DFT results

We ran r2SCAN-D4//ωB97X-D3(BJ) on the MnBr(CO)₂⁻ + CO⁺ ion-pair channel of gas-phase MnBr(CO)₃ under electron impact (remark: not checked against measurements; the double hybrid and the other functionals disagree; a ground state's spin is unsure) and found that its thermodynamic threshold (T = 0 K) is 13.39 eV.
When the aqueous equilibrium [Co(H2O)6]²⁺ + C4H5NO4²⁻ ⇌ [Co(C4H5NO4)(H2O)3] + 3 H2O (ligand, in any protonation state: iminodiacetate) is calculated with PBE0-D3(BJ)/SMD//B3LYP-D4 with no outer waters (remark: the same calculation in ωB97M-V/SMD missed its lab check; the method's mean absolute error on like measurements is 8.8 log units), the log K for binding at 25 °C is 21.5.